With LAK with a full core hole on r²SCAN geometries, we obtain for an O atom (of a hydroxyl; neighbours Zn at 1.93 Å (which has 4 O), Zn at 2.01 Å (4 O); H at 0.970 Å; 0.97 Å from the defect) at interstitial H (charge +1; as a hydroxyl; nearest metals Zn at 2.5 Å, Zn at 2.7 Å, Zn at 2.8 Å, Ga at 2.8 Å and Ga at 3.1 Å) in amorphous gallium zinc oxide with an atomic Ga:Zn ratio of 1:2 (remark: such values missed their lab check; a learned potential made the glass; includes a lasting rearrangement of the glass) an O K-edge XANES onset shift (same atom, with defect minus without) of 1.42 eV and an O K-edge XANES centroid shift (same atom, with defect minus without) of 0.85 eV.
With r²SCAN with half a core hole, we obtain for an O atom (neighbours Ga at 1.86 Å (which has 4 O), In at 2.03 Å (4 O), Zn at 2.07 Å (4 O); 2.88 Å from the defect) at an O vacancy (charge +2; the missing O was bonded to 4 In; nearest metals In at 2.2 Å, In at 2.5 Å, In at 2.6 Å, In at 2.7 Å and In at 3.1 Å) in amorphous In-Ga-Zn oxide (In:Ga:Zn = 3:1:1) (remark: such values missed their lab check; a learned potential made the glass) an O K-edge XANES onset shift (same atom, with defect minus without) of -1.48 eV and an O K-edge XANES centroid shift (same atom, with defect minus without) of -0.44 eV.